We ran r²SCAN on Bi2MnAlO6 (P4/mmm) and found that its E_f is -1.87 eV per atom.